Calculated properties

bixbyite Dy2O3, Se-for-O substitution (SeO) by r2SCAN meta-GGA -> unpaired electron count at charge +6 0.0, unpaired electron count at charge +4 0.0, unpaired electron count at charge +2 0.0, unpaired electron count at charge +1 1, unpaired electron count at charge 0 0.0, unpaired electron count at charge -1 1
Zn4SeS3 (P-43m), interstitial Si, an ordered alloy by r2SCAN meta-GGA (remark: the spin is unsure; a lower state may be missing) -> unpaired electron count at charge +2 0.0, unpaired electron count at charge +1 1, unpaired electron count at charge 0 0.0, unpaired electron count at charge -1 1, unpaired electron count at charge -2 0.0, local magnetic moment on the Si atom in charge state +1, within its PAW sphere 0.15 μB
Al7 In1 N8 (No. 8), Nb-for-Al substitution (NbAl), chemically ordered alloy, 4b site, 4 N neighbors, mean bond length 1.90 Å by r2SCAN meta-GGA (remark: the spin is unsure) -> unpaired electron count at charge +2 0.0, unpaired electron count at charge +1 1, unpaired electron count at charge 0 2, local magnetic moment on the Nb atom in charge state +1, within its PAW sphere 0.71 μB, local magnetic moment on the Nb atom in charge state 0, within its PAW sphere 1.33 μB
alpha-TeO2 (No. 92), vanadium-for-Te substitution by r2SCAN meta-GGA -> unpaired electron count at charge +1 0.0, unpaired electron count at charge 0 1, unpaired electron count at charge -2 1, unpaired electron count at charge -3 2, local magnetic moment on the V atom in charge state 0, within its PAW sphere 0.92 μB, local magnetic moment on the V atom in charge state -2, within its PAW sphere 0.98 μB
alpha-As2Se3, Cr interstitial (Cr_i) by r2SCAN+rVV10 (remark: a lower state may be missing) -> unpaired electron count at charge +3 3, unpaired electron count at charge +2 4, unpaired electron count at charge -1 3, unpaired electron count at charge -2 4, unpaired electron count at charge -3 3, local magnetic moment on the Cr atom in charge state +3, within its PAW sphere 2.91 μB
Al3 N4 Y1 (No. 8), Au-for-Y substitution (AuY), alloy with an ordered atomic arrangement by r2SCAN meta-GGA (remark: the spin is unsure) -> unpaired electron count at charge +2 0.0, unpaired electron count at charge 0 2, unpaired electron count at charge -1 1, unpaired electron count at charge -2 0.0, local magnetic moment on the Au atom in charge state 0, within its PAW sphere 0.49 μB, local magnetic moment on the Au atom in charge state -1, within its PAW sphere 0.25 μB
Al7 B1 N8 (No. 8), Li-for-B substitution (LiB), alloy with an ordered atomic arrangement by r2SCAN meta-GGA -> unpaired electron count at charge +4 0.0, unpaired electron count at charge -1 1, unpaired electron count at charge -2 0.0